pristine W(110), tetrakis(tert-butoxo)hafnium adsorbed on a full inhibitor layer of pyridine (bound by pyridine → C5H4N* + ½ H2; 4.7 per nm²), lateral cell area: 1.48 nm² / r2SCAN+rVV10 (remark: not checked against measurements) / adsorption energy for molecular (undissociated) adsorption, negative if favourable -0.94 eV
amorphous InGaO_x (In/Ga = 1/2), O atom (bonded to 1 In and 3 Ga; to 3 Ga without the defect; 3.36 Å from the defect) at an O vacancy (charge 0; the missing O was bonded to 1 In and 3 Ga; nearest metals In at 1.8 Å, Ga at 1.9 Å, Ga at 2.3 Å, Ga at 2.3 Å and Ga at 3.2 Å) / r²SCAN (remark: not checked against measurements; a learned potential made the glass; with the core hole its sign may differ) / initial-state oxygen 1s core-electron binding energy minus its mean value in the film without defects 0.95 eV / defect-induced initial-state shift in the O 1s binding energy of the same atom 0.34 eV
gaseous Sc(MeCp)3, 10 Pa in a N2 background of 100 Pa / unimolecular rate theory on CCSD(T)//PBE0-D3(BJ) (remark: the same calculation in ωB97M-V missed its lab check on main-group rates; faster routes may be missing) / upper-limit log10 k_tot (k_tot in s⁻¹), single-step unimolecular dissociation, all channels, 100 °C -12.6 / upper-limit log10 k_tot (k_tot in s⁻¹), single-step unimolecular dissociation, all channels, 200 °C -7.2 / upper-limit log10 k_tot (k_tot in s⁻¹), single-step unimolecular dissociation, all channels, 300 °C -3.7 / upper-limit log10 k_tot (k_tot in s⁻¹), single-step unimolecular dissociation, all channels, 400 °C -1.3 / lower-limit temperature for total one-step unimolecular decomposition at 0.01 s⁻¹ 365 °C
anatase-type TiO2 with a clean exposed (101) plane, ordered monolayer of the thiol C2H6S (R-SH → RS* + H*, R = ethyl, H* on a surface anion), molecular coverage 5.17 nm⁻², 2 per periodic cell / r2SCAN+rVV10 on rev-vdW-DF2 geometries (remark: this kind of calculation missed its lab check; such changes were mostly too negative; protons moved, so the layer isn't quite the equation's product) / coating-induced work function change Δφ from the vacuum level shift under flat-band conditions -1.35 eV
equilibrium [TeF4(H2O)](aq) + F⁻(aq) ⇌ [TeF5]⁻(aq) + H2O / PBE0-D3(BJ)/SMD//B3LYP-D4 with no outer waters (remark: the same calculation in ωB97M-V/SMD missed its lab check; the method's mean absolute error on like measurements is 8.8 log units) / decadic logarithm of the complexation constant at 25 °C 20.5
amorphous InGaZnO4 (cooled at 3 K/ps), Ga atom (bonded to 4 O; 2.72 Å from the defect) at interstitial H (charge -1; as H on metal; nearest metals In at 1.8 Å, Ga at 2.7 Å, Zn at 2.9 Å, Ga at 2.9 Å and In at 2.9 Å) / r²SCAN (remark: such values missed their lab check; a learned potential made the glass; usually not the lowest form at this charge; includes a lasting rearrangement of the glass) / C_Q(⁷¹Ga) 31.3 MHz / EFG asymmetry parameter η 0.12
Ni2Si2Y in I4/mmm, DFT-r2SCAN optimised crystal structure / r²SCAN / Sharvin conductance per unit area through the (001) plane 0.787 ×10¹⁵ S/m² / Sharvin conductance per unit area through the (100) plane 0.670 ×10¹⁵ S/m² / Sharvin conductance per unit area through the (110) plane 0.640 ×10¹⁵ S/m² / Sharvin conductance per unit area through the (101) plane 0.714 ×10¹⁵ S/m² / Sharvin conductance per unit area through the (111) plane 0.669 ×10¹⁵ S/m²
a-Si3N4 with 4.3 NH2/nm² and 4.3 NH/nm², surface N atom (bonded to 2 H and Si; accepting an H bond from N, donating an H bond to N; 1.0 Å below the surface's top heavy atom; one of 5 alike) / r2SCAN+rVV10 (remark: one small patch, and a learned potential made the glass; the surface is metastable, as it has a lower form) / length of the N–H bond 1.01 angstrom / length of the N–Si bond 1.71 angstrom / hydrogen-bond distance to the H of the donor N–H group 2.12 angstrom / H···N distance as donor D in D–H···N 2.14 angstrom
dissociative ionization of gaseous RhOF2 into RhF2 + O⁺ + 2 e⁻ by electron impact / r2SCAN-D4//ωB97X-D3(BJ) (remark: not checked against measurements) / minimum energy thermochemically required for the reaction at 0 K 17.48 eV
HfSiO4 in I41/amd, F on O's site next to a vacancy of Hf, in its lowest form at each charge / DD-r2SCAN (remark: not checked against measurements) / lowest diagonal component of the elastic dipole tensor in its principal axes, for charge state -3 and a Fermi level at the valence band edge (positive if it swells the crystal) 10.6 eV / intermediate principal value of the elastic dipole tensor (positive = expansive) for charge state -3, Fermi level at the VBM 12.9 eV / largest elastic dipole eigenvalue at charge -3, Fermi energy at the valence-band maximum (positive if the lattice expands) 22.3 eV
w-GaN:In with In at 16.7% of cation sites, (0001) thin film under +2% biaxial strain, one quasirandom Ga40In8N48 supercell, monodomain state / GGA-PBEsol (remark: not checked against measurements) / piezoelectric constant e33 1.09 C/m² / piezoelectric constant e31 -0.27 C/m² / piezoelectric constant e15 -0.21 C/m² / effective thin-film piezoelectric coefficient e31,f -0.58 C/m²
gaseous Rh(CO)2⁺, singlet, cation of: dicarbonylrhodium / r2SCAN-D4//ωB97X-D3(BJ) (remark: a ground state's spin is unsure) / S–T gap E_triplet − E_singlet (without ZPVE) 0.20 eV
beta-gallium oxide in C2/m, pair made of indium substituting for gallium and a native gallium interstitial (In(Ga)–Ga(i)), charge +1, on the Ga site with 6 O at 1.94 to 2.07 Å, atom: O with 3 Ga at 1.86 to 2.04 Å and 1 In at 2.20 Å, 2.0 Å from the defect / r2SCAN ΔSCF (remark: such values missed their lab check) / oxygen 1s core-electron binding energy minus its value at the same site in the defect-free lattice 0.15 eV / ΔE_B(O 1s) relative to the perfect-crystal O site average 0.25 eV / initial-state term of ΔE_B(O 1s) (defective minus perfect crystal, same site) 0.36 eV / final-state relaxation contribution to the O 1s BE shift from the perfect-lattice value at the same site -0.21 eV
the reactant complex of the gas-phase ligand exchange SiCl(CH3)3 + AlH3 → SiH(CH3)3 + AlH2Cl, singlet / PBE0-D3(BJ)//ωB97X-D3(BJ) (remark: not checked against measurements) / H(298 K) − ΣH(free reactants, 298 K) -49.6 kJ mol⁻¹
surface reaction SiCl2OC(CH3)(CHC(CH3)(O))(ads) → SiClOC(CH3)(CHC(CH3)(O))(ads) + Cl(ads) on MnP-type RhSi(011) with Si termination (lattice parameters b < a < c) / harmonic transition-state theory on rev-vdW-DF2 (remark: this method missed its lab check on barriers) / 200 °C forward rate constant, log10(k/s⁻¹) 10.8 / 300 °C forward rate constant, log10(k/s⁻¹) 11.2 / 400 °C forward rate constant, log10(k/s⁻¹) 11.4 / common logarithm of the rate constant of the back reaction in s⁻¹ per site, at 300 °C and unit coverages 5.5
isolated neutral S–Ga atom pair, different orbitals for different spins, lowest state found / scalar-relativistic LDA (remark: unlike r2SCAN's) / number of spin-up minus spin-down electrons with the atoms 0.35 Å apart 1